Calculated properties

HISS predicts that a neutral B interstitial in Zr4PN2 [Cmcm] (28-atom cell) has a near-Fermi-level density of states (DOS, window half-width ≈ 0.4 eV) of 0.321 states/eV per atom. HSE predicts that a neutral missing yttrium atom (V_{Y}) in Y2Hf2N3 (yttrium hafnium nitride) [No. 12] (35-site supercell) has a near-Fermi-level density of states (DOS, window half-width ≈ 0.4 eV) of 0.296 states/eV per atom. GGA-PBEsol gives Bi substituting for Ge (site 1 of 2) in Pt2Ge [P31m] (1 in 18) a near-Fermi-level density of states (DOS, window half-width ≈ 0.4 eV) of 0.206 states/eV per atom. HSE predicts that the Mg-Y-Ir-Zn compound Mg3Y3Ir2Zn [No. 157] has a near-Fermi-level density of states (DOS, window half-width ≈ 0.4 eV) of 0.537 states/eV per atom. HSE predicts that Si substituting for Ga in Y3GaN [R-3m] (1 in 7) has a near-Fermi-level density of states (DOS, window half-width ≈ 0.4 eV) of 0.351 states/eV per atom. OFR2 predicts that neutral antisite tantalum on the tungsten sublattice (Ta_{W}) (site 2 of 3) in TaW3S2Se6 [No. 156] (36-site supercell) has a near-Fermi-level density of states (DOS, window half-width ≈ 0.4 eV) of 0.297 states/eV per atom. r2SCAN+SOC predicts that the Ti-Pt-Al compound TiPtAl [No. 194] has a near-Fermi-level density of states (DOS, window half-width ≈ 0.4 eV) of 0.684 states/eV per atom. GGA-PBEsol predicts that Bi substituting for S in AgPS [Pnma] (1 in 8) has a near-Fermi-level density of states (DOS, window half-width ≈ 0.4 eV) of 0.126 states/eV per atom. GGA-PBEsol predicts that a neutral Ga vacancy (site 2 of 3) in Ca5Ga3 [Fmmm] (32-atom cell) (remark: doubtful: the average over energy may be far from the value at the Fermi level itself, and can even change the other way) has a near-Fermi-level density of states (DOS, window half-width ≈ 0.4 eV) of 0.854 states/eV per atom. GGA-PBEsol predicts that neutral antisite magnesium on the tungsten sublattice (Mg_{W}) in Mg-W-Pd compound MgWPd6 [No. 123] (32-site supercell) has a near-Fermi-level density of states (DOS, window half-width ≈ 0.4 eV) of 0.579 states/eV per atom. GGA-PBEsol gives a bismuth dopant on a tantalum site (Bi_{Ta}) in L12 TaRh3 [No. 221] (substituted fraction x = 1/8) a near-Fermi-level density of states (DOS, window half-width ≈ 0.4 eV) of 0.633 states/eV per atom. optB88-vdW gives Sc5Bi4Te (scandium bismuth telluride) [No. 87] a near-Fermi-level density of states (DOS, window half-width ≈ 0.4 eV) of 0.404 states/eV per atom. SCAN+rVV10 predicts that a bismuth dopant on a germanium site (Bi_{Ge}) in La3PdGa3Ge2 (lanthanum palladium gallium germanide) [No. 189] (Bi doping level: 16.7%) has a near-Fermi-level density of states (DOS, window half-width ≈ 0.4 eV) of 0.446 states/eV per atom. HSE predicts that ordered Cu3In0.5Ga0.5 [No. 187] has a near-Fermi-level density of states (DOS, window half-width ≈ 0.4 eV) of 0.239 states/eV per atom. GGA-PBEsol predicts that Sr8Mg4In12Al15Cd [I-4m2] has a near-Fermi-level density of states (DOS, window half-width ≈ 0.4 eV) of 0.289 states/eV per atom. N12 predicts that RaCrS2 (radium chromium sulfide) [No. 129] has a near-Fermi-level density of states (DOS, window half-width ≈ 0.4 eV) of 0.325 states/eV per atom, a degree of spin polarisation around E_F of 24.54 % and a largest single-site spin moment (m_max) of 3.313 μ_B.